DFT results

Q: What does Boltzmann equation in PET-OMat, on a structure that the potential relaxed and DFT didn't give for Sc4V2O9 (P-3c1) (temperature: 300, grain: 50) (remark: without scattering by spins)?
A: The lattice thermal conductivity along b at 300 K by the Boltzmann equation in a learned potential is 7.74 W/(m K), the lattice thermal conductivity along c at 300 K by the Boltzmann equation in a learned potential is 8.12 W/(m K) and the mean lattice thermal conductivity in grains of 50 nm at 300 K by the Boltzmann equation in a learned potential is 5.05 W/(m K).

Q: What does r²SCAN give for ZnIn₂GeN₄ (I4̄2m)?
A: The shear modulus is 72 GPa and the Young's modulus is 187 GPa.

Task: estimate the r²SCAN result for a (103) slab of NaGd₂Te₃ (Immm).
Answer: surface energy 0.36 J/m²

Task: estimate the r²SCAN+rVV10 result for Nb₅Sb₄ (I4/m).
Answer: formation energy -0.38 eV per atom

Q: What does r²SCAN+rVV10 give for ZrNi2Be3 (P6/mmm)?
A: The width of the hyperbolic range of photon energy is 0.00 eV, the chroma C* is 6, the lightness L* is 79, the redness a* is 3, the yellowness b* is 6 and the least plasma energy over polarisations is 3.72 eV.

Q: What does r²SCAN give for A15 Nb₃Ir?
A: The bulk modulus is 234 GPa.

Q: What does r²SCAN give for Sc₃Ru₃CP₂ (P6̄2m)?
A: The net magnetic moment is 0.00 μB per atom.

Task: estimate the r²SCAN result for a (112) slab of D022 TiAl₃ (I4/mmm).
Answer: surface energy 1.62 J/m²